First-principles data

Within WC, WTaAl10 [P312] is found to have an average DOS within approximately ±0.4 eV of the Fermi level of 0.394 states/eV per atom.

Zr2CrMn2Fe [C2/m, #12] was studied in r2SCAN (remark: doubtful), where its average DOS within approximately ±0.4 eV of the Fermi level equals 0.763 states/eV per atom, its spin polarization near EF equals 12.83 %, its Γ-point frequency of the computational cell's topmost phonon branch equals 325.0 cm^-1, its maximum local spin moment equals 3.062 μ_B and its alloy formation enthalpy from the R-3m parent compounds Zr2CrMn3 and Zr2CrFe3 equals -7.436 meV per atom.

Within r2SCAN+D3(BJ), ReSSe [P3m1, #156] is found to have an average DOS within approximately ±0.4 eV of the Fermi level of 0.843 states/eV per atom.

LaCuGa [Imm2, #44] was studied in HSE06, where its average DOS within approximately ±0.4 eV of the Fermi level equals 0.435 states/eV per atom.

Within PBEsol, Ba6SrCa2Zn3 [Cmm2, #35] is found to have an average DOS within approximately ±0.4 eV of the Fermi level of 1.171 states/eV per atom.

Within r2SCAN+rVV10, half-Heusler MgPtSb is found to have an average DOS within approximately ±0.4 eV of the Fermi level of 0.408 states/eV per atom.

Within r2SCAN, In5GaN5As [P3m1, #156] is found to have an average DOS within approximately ±0.4 eV of the Fermi level of 0.098 states/eV per atom.

TaNb5N6 [P-62m] was studied in HSE06, where its average DOS within approximately ±0.4 eV of the Fermi level equals 0.144 states/eV per atom and its alloy formation enthalpy from the P63/mmc parent compounds NbN and TaN equals -3.134 meV per atom.

Zr4W4Al3Ga [Amm2, #38] was studied in r2SCAN, where its average DOS within approximately ±0.4 eV of the Fermi level equals 0.461 states/eV per atom.

YLu3Zr2P6 [Amm2, #38] (biaxial ε∥ = -1.5%, (010) plane) was studied in SOGGA, where its average DOS within approximately ±0.4 eV of the Fermi level equals 0.265 states/eV per atom.

Within PBEsol, HfMoSn2S8 [C2/m, #12] is found to have an average DOS within approximately ±0.4 eV of the Fermi level of 0.450 states/eV per atom, a shear modulus (VRH average) of 23.11 GPa, a VRH Young's modulus of 56.98 GPa, a ν (Hill average) of 0.233, a longitudinal sound velocity vl (polycrystalline) of 3.734 km s⁻¹ and a polycrystalline shear wave velocity of 2.203 km s⁻¹.

Within PBEsol, Al4PtNi [P2/m, #10] is found to have an average DOS within approximately ±0.4 eV of the Fermi level of 0.356 states/eV per atom.

Within optPBE-vdW, Pt4Ag [C2/m] is found to have an average DOS within approximately ±0.4 eV of the Fermi level of 1.269 states/eV per atom.

Within optB86b-vdW, RuPtCuAl3 [I4/mmm, #139] is found to have an average DOS within approximately ±0.4 eV of the Fermi level of 0.251 states/eV per atom.

Sn5PbC4Ge2 [P1, #1] was studied in r2SCAN, where its average DOS within approximately ±0.4 eV of the Fermi level equals 0.074 states/eV per atom, its Γ-point frequency of the computational cell's topmost phonon branch equals 574.2 cm^-1 and its alloy formation enthalpy from the Imm2 parent compounds Pb3C2Ge and Sn3C2Ge equals 3.933 meV per atom.

Within LDA, CdSe [P6222] is found to have an average DOS within approximately ±0.4 eV of the Fermi level of 0.067 states/eV per atom.

TiSnS2Se2 [P1, #1] was studied in vdW-DF3-opt2, where its average DOS within approximately ±0.4 eV of the Fermi level equals 0.299 states/eV per atom.

Zr4S3Se2Te3 [P3m1, #156] (in the Mo4S3Se2Te3 lattice) was studied in r2SCAN+rVV10, where its average DOS within approximately ±0.4 eV of the Fermi level equals 0.573 states/eV per atom.

Within HSE06, TiO3 [R-3m, #166] is found to have an average DOS within approximately ±0.4 eV of the Fermi level of 0.283 states/eV per atom, a spin polarization near EF of -100 % and a maximum local spin moment of 0.736 μ_B.

Within r2SCAN, Hf6CNO [P312, #149] is found to have an average DOS within approximately ±0.4 eV of the Fermi level of 0.636 states/eV per atom, a Γ-point frequency of the computational cell's topmost phonon branch of 601.8 cm^-1 and an alloy formation enthalpy from the P-31m parent compounds Hf6N2O and Hf6C2O of -1.621 meV per atom.

ScHfNi2 [Cmmm, #65] was studied in PBEsol, where its average DOS within approximately ±0.4 eV of the Fermi level equals 0.827 states/eV per atom and its Γ-point frequency of the computational cell's topmost phonon branch equals 239.0 cm^-1.

Within AM05, BaVNiSb2 [I-4m2, #119] is found to have an average DOS within approximately ±0.4 eV of the Fermi level of 0.704 states/eV per atom, a spin polarization near EF of 36.48 % and a maximum local spin moment of 1.414 μ_B.

Within LDA, WTiSe3Te [P3m1] is found to have an average DOS within approximately ±0.4 eV of the Fermi level of 0.435 states/eV per atom.

Ni2PtAg3Bi6 [R-3, #148] (biaxially strained by +1% in the (0001) plane, cell otherwise fixed) was studied in optB88-vdW, where its average DOS within approximately ±0.4 eV of the Fermi level equals 0.417 states/eV per atom.